Calculated properties

[PBEsol] orthorhombic FePtMn6 (space group Cmcm, #63) (remark: doubtful): volume per atom = 11 Å3/atom
[PET-OMat-S (machine-learned potential)] monoclinic ZnCd2Hg3S3Te3 (space group Cm, #8), (001)-plane biaxial strain: -0.5%: volume per atom = 30 Å3/atom
[GFN1-xTB (tight binding)] trigonal ordered WS1.5Se0.5 (space group P3m1, #156): volume per atom = 17 Å3/atom
[PBEsol] orthorhombic ordered ZnS0.6Se0.2Te0.2 (space group Imm2, #44): volume per atom = 21 Å3/atom
[PBEsol] PbCdTe2 (space group C2/m), -0.5% biaxial strain in the (001) plane: volume per atom = 30 Å3/atom
[LDA] FeCo2Ni (space group P4/mmm): volume per atom = 10 Å3/atom
[PET-OMAD-S (machine-learned potential)] Al3InP4 (space group P-43m), -1% uniaxial strain along [001]: volume per atom = 22 Å3/atom
[PBE+U] K2Mn2Si2O7 (space group P-31m): volume per atom = 13 Å3/atom